Computed values

We ran DFT-LDA on intermetallic ZnLi3 (Pm-3m, No. 221) and found that its density of states N(E) averaged over approximately E_F ± 0.2 eV is 0.392 states/eV per atom and its average band velocity magnitude at E_F is 7.689 10⁵ m/s.
When La2PtAl3 (R-3m) (at 1 GPa) is calculated with DFT (PBEsol), the density of states N(E) averaged over approximately E_F ± 0.2 eV is 0.540 states/eV per atom.